First-principles data

According to r2SCAN+rVV10, a top Sr atom (originally bonded to 7 F) carrying 1 H (the surface has 1 F fewer) on SrF2(111) (simulation cell with a 1.29 nm² cross-section parallel to the surface) has a Bader charge of the Sr atom of 1.70 e, an outward displacement of the Sr atom of 0.00 Å, a length of the Sr atom's shortest bond to the surface of 2.47 Å and a number of the Sr atom's remaining bonds to the surface of 6.